Task: estimate the r2SCAN result for Be$_2$Te$_3$O$_8$ (C2/c).
Answer: energy of formation -1.60 eV/atom

Task: estimate the r2SCAN result for MgBa$_3$Si$_2$O$_8$ (P$\bar{3}$m1).
Answer: mean surface energy of the equilibrium shape 0.90 J/m², share of the equilibrium shape on its main form of face 43 %, flatness of the equilibrium shape 1, elongation of the equilibrium shape 1.1, sphericity of the equilibrium shape 0.93 and formation energy of a 5 nm particle -3.116 eV per atom

Task: estimate the r2SCAN result for Ba2Ag2CdTe2SeF2 (Imm2).
Answer: energy of formation -1.86 eV/atom

Task: estimate the r2SCAN result for the (201) surface of TiTa2 (P42/mnm).
Answer: surface energy 2.46 J/m2

Q: What does r2SCAN give for the Hf-Ta-Al compound HfTa$_8$Al (C2/m)?
A: The net moment is 0.00 μB/atom.

Task: estimate the DD-r²SCANH with spin-orbit coupling result for barium zirconium niobium oxide (Ba$_2$ZrNbO$_6$) (P$\bar{6}$m2).
Answer: calculated band gap 2.26 eV

Task: estimate the r2SCAN result for Hf$_3$Sc$_2$CN$_4$ (Cmcm).
Answer: energy of formation -1.90 eV/atom

Q: What does r2SCAN give for Sr2TaO3N (Imm2)?
A: The net moment is 0.00 μB/atom.

Task: estimate the r2SCAN result for Nb2ReRuAu2 (Pmma).
Answer: density 14.51 g/cm³, energy above competing phases 45 meV/atom, cohesive energy 5.78 eV/atom and states at Fermi level 0.37 per eV per atom

Q: What does r2SCAN give for Gd2NH3 (I-42d) (remark: the magnetic order is undecided)?
A: The net moment is 2.33 μB/atom.

Q: What does r2SCAN give for an Al$_2$TeO$_6$(100) slab (Pnma)?
A: The surface energy is 1.75 J/m2.

Task: estimate the r²SCAN+rVV10 result for calcium mercury tin arsenide (CaHgSn$_2$As$_2$) (P$\bar{3}$m1).
Answer: volume 26.4 Å³/atom